First-principles data

Crystal, Symmetry, System, Method, Remark, Result, experiment
(010) WTaSi surface, Ima2, d_slab = 9.0 Å, DFT-PBEsol, -, E_surf 3.26 J m-2, -
LaNa2SbTe2S2, P2/m, -, TASK, doubtful, average electron effective mass 0.30 m0, -
Cu2AuPt9, P4/mmm, "In_Au, substituted fraction x = 1/4", optPBE-vdW, -, DOS within ~0.4 eV of EF 0.917 states/eV per atom, -
(11-20) TaScN2 surface, P6_3/mmc, d_slab = 6.1 Å, DFT-PBEsol, -, electron affinity (EA) 3.52 eV, -
(100) Zn5Pd2 surface, P4/mbm, d_slab = 8.7 Å, DFT-r2SCAN, -, WF 4.44 eV, -
(010) Ni5Mn surface, Cmmm, d_slab = 10.5 Å, DFT (LDA), -, WF 4.89 eV, -
TaW4, I4/m, "neutral W vacancy, 25-atom cell, Ta-rich", SevenNet-l3i5 (machine-learned potential), -, formation energy E_f 2.95 eV, -
Hf3Zr3NbN8, R-3m, "Pb substituting for Zr, 1 in 6", DFT-PBEsol, -, DOS within ~0.4 eV of EF 0.266 states/eV per atom, -
Cu2HgGeS2Se2, P1, -, B3PW91, -, calculated band gap 1.04 eV, -
Co8MoNb3, P3m1, -, DFT-HSE06, -, DOS within ~0.4 eV of EF 0.529 states/eV per atom; spin polarization P close to the Fermi level -8.02 %; maximum local spin moment 2.171 μ_B, -
Ni4Yb2AsP3, Amm2, -, DFT (LDA), doubtful: it includes the strain energy of another functional's geometry, formation energy from the elements -1.04 eV atom⁻¹, -
WMo3P6As2, Cm, "O substituting for P (site 2 of 6), 1 in 18", DFT-r2SCAN, -, DOS within ~0.4 eV of EF 0.232 states/eV per atom, -
Cr5V3, Im-3m, "neutral antisite vanadium on the Cr sublattice (next to 8 Cr), supercell of 32 atoms", r2SCAN+rVV10, -, DOS within ~0.4 eV of EF 0.814 states/eV per atom, -
AgSn2Sb, R-3m, "(11-20) surface, 6.3 Å film", DFT (LDA), doubtful: it includes the strain energy of another functional's geometry, E_surf 0.63 J m-2, -
Co3IrRu, -, "(010) slab, film thickness ~7 Å, plane indexed on the ordered lattice", DFT-PBEsol, -, WF 5.07 eV, -
(110) In2ScYN4 surface, P4mm, d_slab = 11.7 Å, DFT-HSE06, -, E_surf 0.90 J m-2, -
AgYOSe, R-3m, -, DFT-r2SCAN, -, direction-averaged hole mass mh (harmonic mean) 0.958 m0, -
In3Ti, I4/mmm, "neutral C_i, supercell of 36 atoms", r2SCAN+SOC, -, DOS within ~0.4 eV of EF 0.435 states/eV per atom, -
alpha-rubidium azide, -, -, DFT-HSE06, -, bulk modulus 18 GPa, bulk modulus 24 GPa
D022 NbAl3, -, "Bi substituting for Al (site 1 of 2), 1 in 27", vdW-DF3-opt2, -, DOS within ~0.4 eV of EF 0.260 states/eV per atom, -
(110) Ir3Ru surface, P4/mmm, d_slab = 7.6 Å, DFT-HSE06, -, WF 5.60 eV, -
GaAl5As3Sb3, Cm, -, DFT-HSE06, -, calculated largest energy gap near the Fermi level 1.306 eV; calculated HOMO-LUMO gap 1.306 eV, -
NpOS, P4/nmm, "neutral V_O, 24 atoms per supercell, pure elements as reference", DFT-PBEsol, doubtful, formation energy E_f 4.36 eV, -
Au2InSb, Pmmn, -, MACE-MPA-0 (machine-learned potential), without LO-TO splitting, top zone-centre optical mode 157 cm-1, -